When LuOF (R-3m) is calculated with r2SCAN, the bulk modulus is 160 GPa. We ran r2SCAN on the Mg-Pt-Al compound MgPt$_{2}$Al (P4/mmm) and found that its bulk modulus is 162 GPa. We ran SevenNet-0 (machine-learned potential) on the Ir-Ni compound Ir$_{5}$Ni$_{7}$ (P3m1) and found that its bulk modulus is 264 GPa. We ran PBEsol on ordered ScAs$_{0.75}$P$_{0.25}$ (Pm$\bar{3}$m) and found that its bulk modulus is 95 GPa. When barium ruthenium magnesium nitride (Ba$_{2}$RuMgN) (P4/mmm) is calculated with GAM, the bulk modulus is 46 GPa. We ran PBEsol on NaSbTe$_{2}$ (R3m) and found that its bulk modulus is 31 GPa. When CoNi4Fe3 (I4/mmm) is calculated with EAM (force field), the bulk modulus is 149 GPa. We ran EAM (force field) on Zr2Ta5 (I4/mmm) and found that its bulk modulus is 163 GPa.